With transition-state theory on r2SCAN+rVV10, we obtain for the reaction C3H7O* → C3H6 + O* + H* at a full inhibitor layer of isopropanol (bound by iPrOH → C3H7O* + ½ H2; 3.8 per nm²) on bare Ru(0001) surface (1.57 nm² cell) (remark: this method missed its lab check on layers' densities and losses; other bonds change too; the loss may only thin the layer; the product can fall back, so it assumes a further step that takes 1 s; the products may lie far above their lowest places; the saddle may be that of another motion; with estimated vibrations) a log10 of the site-normalised net rate (s⁻¹) at 150 °C, parallel reactions not considered of 0.5, a log10 of the site-normalised net rate (s⁻¹) at 250 °C, parallel reactions not considered of 1.1, a log10 of the site-normalised net rate (s⁻¹) at 350 °C, parallel reactions not considered of 0.9 and a log10 of the site-normalised net rate (s⁻¹) at 450 °C, parallel reactions not considered of 0.8.
Calculations on the reaction O-H* + Mo(NtBu)2(NMe2)2 → O-Mo(NtBu)2(NMe2)* + HNMe2 (Mo(NtBu)2(NMe2)2 = bis(tert-butylimido)bis(dimethylamido)molybdenum) on amorphous SiO2 with 4.1 OH per nm² (1.45 nm² cell, gas at 10 Pa) with transition-state theory on r2SCAN+rVV10 (remark: this method missed its lab check on sticking probabilities; an upper limit; no saddle was found; one patch of a glass that a learned potential made; the slab has a lower form) yield a log10 of the site-normalised net rate (s⁻¹) at 150 °C, parallel reactions not considered of 4.2, a log10 of the site-normalised net rate (s⁻¹) at 250 °C, parallel reactions not considered of 4.1, a log10 of the site-normalised net rate (s⁻¹) at 350 °C, parallel reactions not considered of 4.1 and a log10 of the site-normalised net rate (s⁻¹) at 450 °C, parallel reactions not considered of 4.0.
With transition-state theory on r2SCAN+rVV10, we obtain for the reaction HfCp(NMe2)3 → Hf(C5H5)(NMe2)2* + NMe2* (HfCp(NMe2)3 = (cyclopentadienyl)tris(dimethylamido)hafnium) at a full inhibitor layer of hexafluoroacetylacetone (enol) (bound by Hhfac → C5HO2F6* + ½ H2; 2.7 per nm²), less one molecule per cell, on bare Cu(111) surface (1.48 nm² cell, gas at 10 Pa) (remark: not checked against measurements; an unconfirmed saddle; the inhibitors move aside, over an unknown barrier; the product can fall back, so it assumes a further step that takes 1 s; with estimated vibrations) a log10 of the site-normalised net rate (s⁻¹) at 150 °C, parallel reactions not considered of -16.7, a log10 of the site-normalised net rate (s⁻¹) at 250 °C, parallel reactions not considered of -16.8 and a log10 of the site-normalised net rate (s⁻¹) at 350 °C, parallel reactions not considered of -16.8.
With transition-state theory on r2SCAN+rVV10, we obtain for the reaction C6H11* + H2O → C6H12O + H* at a full inhibitor layer of 3-hexyne (bound by hexyne + H* → C6H11*; 2.8 per nm²) on Cu₂O(100) with 5.6 bridging OH per 100 Å² (model for the native oxide on copper) (1.43 nm² cell, gas at 10 Pa) (remark: this method missed its lab check on layers' densities and losses; a higher saddle may lie on the way; with estimated vibrations) a log10 of the site-normalised net rate (s⁻¹) at 150 °C, parallel reactions not considered of -17.0, a log10 of the site-normalised net rate (s⁻¹) at 250 °C, parallel reactions not considered of -13.6, a log10 of the site-normalised net rate (s⁻¹) at 350 °C, parallel reactions not considered of -11.3 and a log10 of the site-normalised net rate (s⁻¹) at 450 °C, parallel reactions not considered of -9.7.
Calculations on the reaction Ru(PhEt)(Et-chd·H)* + H2 → Ru(Et-chd·H)(H2)* + PhEt (with the co-reactant's H-H bond parted) on noncrystalline TiO₂ having OH at an areal density of 4.1 per nm², plus the surface species produced by O-H* + Ru(PhEt)(Et-chd) → O-Ru(PhEt)(Et-chd·H)* (1.46 nm² cell, gas at 10 Pa) with transition-state theory on HSE06-D3(BJ)//r2SCAN+rVV10 (remark: not checked against measurements; a lower path may exist; from a constrained structure, not a true saddle; one patch of a glass that a learned potential made; the precursor's own reaction is doubtful; with estimated vibrations) yield a log10 of the site-normalised net rate (s⁻¹) at 150 °C, parallel reactions not considered of -3.1, a log10 of the site-normalised net rate (s⁻¹) at 250 °C, parallel reactions not considered of -0.9, a log10 of the site-normalised net rate (s⁻¹) at 350 °C, parallel reactions not considered of 0.4 and a log10 of the site-normalised net rate (s⁻¹) at 450 °C, parallel reactions not considered of 1.2.
Calculations on the reaction [C6H5N]H* + MoF6 → [C6H5N]MoF5* + HF at a full inhibitor layer of aniline (bound by aniline → C6H6N* + ½ H2; 4.5 per nm²), less one molecule per cell, on clean TiN (100) facet (1.78 nm² cell, gas at 10 Pa) with transition-state theory on rev-vdW-DF2//r2SCAN+rVV10 (remark: not checked against measurements; from a constrained structure, not a true saddle; the adsorbed precursor is ionized, so this holds only at about one per cell; the top may be a constrained point on the way into the layer; with estimated vibrations) yield a log10 of the site-normalised net rate (s⁻¹) at 250 °C, parallel reactions not considered of 4.2, a log10 of the site-normalised net rate (s⁻¹) at 400 °C, parallel reactions not considered of 4.1 and a log10 of the site-normalised net rate (s⁻¹) at 550 °C, parallel reactions not considered of 4.0.
Calculations on the reaction HfCpCl3 → Hf(C5H5)Cl2* + Cl* (HfCpCl3 = trichloro(cyclopentadienyl)hafnium) at a full inhibitor layer of bis(dimethylamino)dimethylsilane (bound by SiMe2(NMe2)2 → SiC4H12N* + C2H6N*; 1.3 per nm²), less one molecule per cell, on bare W(110) surface (1.48 nm² cell, gas at 10 Pa) with transition-state theory on rev-vdW-DF2//r2SCAN+rVV10 (remark: not checked against measurements; an upper limit; with estimated vibrations) yield a log10 of the site-normalised net rate (s⁻¹) at 150 °C, parallel reactions not considered of 4.1, a log10 of the site-normalised net rate (s⁻¹) at 250 °C, parallel reactions not considered of 4.1 and a log10 of the site-normalised net rate (s⁻¹) at 350 °C, parallel reactions not considered of 3.9.
Calculations on the reaction MoCl5 → MoCl4* + Cl* at a full inhibitor layer of butylsilane (bound by SiH3(nBu) + H* → SiC4H11* + H2; 2.7 per nm²), less one molecule per cell, on amorphous Al₂O₃ with 7.2 OH per 100 Å² of surface (1.11 nm² cell, gas at 10 Pa) with transition-state theory on r2SCAN+rVV10 (remark: not checked against measurements; from a constrained structure, not a true saddle; in the adsorbed product the ligand only bridges to the surface; one patch of a glass that a learned potential made; the constraint may raise the top; the product can fall back, so it assumes a further step that takes 1 s; the slab has a lower form; with estimated vibrations) yield a log10 of the site-normalised net rate (s⁻¹) at 250 °C, parallel reactions not considered of -4.3, a log10 of the site-normalised net rate (s⁻¹) at 400 °C, parallel reactions not considered of -6.4 and a log10 of the site-normalised net rate (s⁻¹) at 550 °C, parallel reactions not considered of -7.8.
Calculations on the reaction Hf(NMe2)4 → Hf(NMe2)3* + NMe2* (Hf(NMe2)4 = tetrakis(dimethylamido)hafnium) at a full inhibitor layer of pyridine (bound by pyridine → C5H4N* + H*; 3.8 per nm²) on bare C54-TiSi2(001) (1.57 nm² cell, gas at 10 Pa) with transition-state theory on r2SCAN+rVV10 (remark: not checked against measurements; an unconfirmed saddle; the inhibitors move aside, over an unknown barrier; the product can fall back, so it assumes a further step that takes 1 s; the slab has a lower form; with estimated vibrations) yield a log10 of the site-normalised net rate (s⁻¹) at 150 °C, parallel reactions not considered of -31.7, a log10 of the site-normalised net rate (s⁻¹) at 250 °C, parallel reactions not considered of -27.9 and a log10 of the site-normalised net rate (s⁻¹) at 350 °C, parallel reactions not considered of -26.4.
Calculations on the reaction MoO2Br2 → MoO2Br* + Br* on amorphous Ta₂O₅ with 4.7 OH per 100 Å² of surface (1.27 nm² cell, gas at 10 Pa) with transition-state theory on HSE06-D3(BJ)//r2SCAN+rVV10 (remark: r2SCAN+rVV10 missed its lab check on sticking probabilities; a higher saddle may lie on the way; includes a surface proton's move; one patch of a glass that a learned potential made; other bonds change too; the product can fall back, so it assumes a further step that takes 1 s; the saddle may be that of another motion; the slab has a lower form; with estimated vibrations) yield a log10 of the site-normalised net rate (s⁻¹) at 150 °C, parallel reactions not considered of 4.2, a log10 of the site-normalised net rate (s⁻¹) at 250 °C, parallel reactions not considered of 4.0, a log10 of the site-normalised net rate (s⁻¹) at 350 °C, parallel reactions not considered of 2.9 and a log10 of the site-normalised net rate (s⁻¹) at 450 °C, parallel reactions not considered of 0.6.
With transition-state theory on r2SCAN+rVV10, we obtain for the reaction [C4H9O3P]H* + MoO2Cl2 → [C4H9O3P]MoO2Cl* + HCl at a full inhibitor layer of butylphosphonic acid (bound by BuPO3H2 → PC4H10O3* + ½ H2; 5.9 per nm²), less one molecule per cell, on bare Mo(110) surface (1.54 nm² cell, gas at 10 Pa) (remark: not checked against measurements; from a constrained structure, not a true saddle; the adsorbed precursor is ionized, so this holds only at about one per cell; the reference layer relaxed to a lower form; with estimated vibrations) a log10 of the site-normalised net rate (s⁻¹) at 250 °C, parallel reactions not considered of -11.1, a log10 of the site-normalised net rate (s⁻¹) at 400 °C, parallel reactions not considered of -8.9 and a log10 of the site-normalised net rate (s⁻¹) at 550 °C, parallel reactions not considered of -7.4.
With transition-state theory on optB88-vdW//r2SCAN+rVV10, we obtain for the reaction O-H* + Hf(NMe2)4 → O-Hf(NMe2)3* + HNMe2 (Hf(NMe2)4 = tetrakis(dimethylamido)hafnium) at a full inhibitor layer of hexamethyldisilazane (bound by SiMe3(NHSiMe3) + H* → SiC3H9* + SiC3H11N; 2.5 per nm²) on amorphous HfO₂ with 6.7 OH per 100 Å² of surface (1.19 nm² cell, gas at 10 Pa) (remark: not checked against measurements; a surface atom is drawn up, over an unknown barrier; one patch of a glass that a learned potential made; the top may be a constrained point on the way into the layer; with estimated vibrations) a log10 of the site-normalised net rate (s⁻¹) at 150 °C, parallel reactions not considered of -10.2, a log10 of the site-normalised net rate (s⁻¹) at 250 °C, parallel reactions not considered of -9.3 and a log10 of the site-normalised net rate (s⁻¹) at 350 °C, parallel reactions not considered of -8.7.
Calculations on the reaction C6H6N* + H* → aniline at a full inhibitor layer of aniline (bound by aniline + OH* → C6H6N* + H2O; 3.6 per nm²) on wz-CoO(0001) with 5.7 bridging OH nm⁻², as a model of the native oxide on cobalt (1.40 nm² cell) with transition-state theory on optB88-vdW//r2SCAN+rVV10 (remark: r2SCAN+rVV10 missed its lab check on layers' densities and losses; a lower path may exist; other bonds change too; this method nearly closes the oxide's gap) yield a log10 of the site-normalised net rate (s⁻¹) at 150 °C, parallel reactions not considered of -0.5, a log10 of the site-normalised net rate (s⁻¹) at 250 °C, parallel reactions not considered of 3.0, a log10 of the site-normalised net rate (s⁻¹) at 350 °C, parallel reactions not considered of 5.4 and a log10 of the site-normalised net rate (s⁻¹) at 450 °C, parallel reactions not considered of 7.0.
With transition-state theory on rev-vdW-DF2//r2SCAN+rVV10, we obtain for the reaction [C2H5O]* + MoO2Cl2 → Cl* + [C2H5O]MoO2Cl at a full inhibitor layer of ethanol (bound by EtOH + OH* → C2H5O* + H2O; 4.5 per nm²) on hydroxylated m-ZrO₂(1̄11) with 4.5 × 10¹⁴ bridging OH/cm² (1.33 nm² cell, gas at 10 Pa) (remark: not checked against measurements; no saddle was found; other bonds change too; the products lie above the transition state; with estimated vibrations) a log10 of the site-normalised net rate (s⁻¹) at 250 °C, parallel reactions not considered of 4.1, a log10 of the site-normalised net rate (s⁻¹) at 400 °C, parallel reactions not considered of 4.1 and a log10 of the site-normalised net rate (s⁻¹) at 550 °C, parallel reactions not considered of 4.1.
With transition-state theory on rev-vdW-DF2//r2SCAN+rVV10, we obtain for the reaction MoCp2H2 → MoH(C5H5)2* + H* (MoCp2H2 = bis(cyclopentadienyl)dihydridomolybdenum) on OH-terminated a-MoO₃ (4.1 OH/nm²) as a model for molybdenum native oxide (1.46 nm² cell, gas at 10 Pa) (remark: this method missed its lab check on sticking probabilities; one patch of a glass that a learned potential made; the path was followed in a higher electronic state; the product can fall back, so it assumes a further step that takes 1 s; with estimated vibrations) a log10 of the site-normalised net rate (s⁻¹) at 150 °C, parallel reactions not considered of -8.4, a log10 of the site-normalised net rate (s⁻¹) at 250 °C, parallel reactions not considered of -7.2, a log10 of the site-normalised net rate (s⁻¹) at 350 °C, parallel reactions not considered of -8.1 and a log10 of the site-normalised net rate (s⁻¹) at 450 °C, parallel reactions not considered of -8.9.
Calculations on the reaction N-H* + Hf(NMe2)4 → N-Hf(NMe2)3* + HNMe2 (Hf(NMe2)4 = tetrakis(dimethylamido)hafnium) at a full inhibitor layer of (dimethylamino)trimethylsilane (bound by SiMe3(NMe2) + H* → SiC3H9* + C2H7N; 2.0 per nm²), less one molecule per cell, on β-Si3N4(0001) with 6.0 OH and 6.0 NH per nm² (1.50 nm² cell, gas at 10 Pa) with transition-state theory on optB88-vdW//r2SCAN+rVV10 (remark: not checked against measurements; an unconfirmed saddle; other bonds change too; the slab has a lower form; with estimated vibrations) yield a log10 of the site-normalised net rate (s⁻¹) at 150 °C, parallel reactions not considered of -3.5, a log10 of the site-normalised net rate (s⁻¹) at 250 °C, parallel reactions not considered of -1.5 and a log10 of the site-normalised net rate (s⁻¹) at 350 °C, parallel reactions not considered of -1.6.